Calculated properties

| Compound | Theory | Remark | Result |
|---|---|---|---|
| P-4m2 InGaP2(100) [zincblende (110)] on I-42d CuGaSe2(110) | HSE06 | not checked against measurements | valence band step from CuGaSe₂ to InGaP₂ -0.09 eV; conduction band step from CuGaSe₂ to InGaP₂ 0.34 eV |
| CuGaS₂(101)/Sr₂B₂O₅(100) | r2SCAN+rVV10 with HSE06 band edges | - | valence band step from Sr₂B₂O₅ to CuGaS₂ 2.57 eV; conduction band step from Sr₂B₂O₅ to CuGaS₂ -1.42 eV |